Calculated properties

Cs₂KIrH₆ in Fm-3m, #225 | PBEsol | Poisson's ratio ν_H in the Hill approximation: 0.281 | longitudinal wave velocity of the polycrystalline aggregate: 2.902 km s⁻¹ | polycrystalline transverse sound velocity: 1.600 km s⁻¹ | elastic Debye temperature θ_D: 207.9 K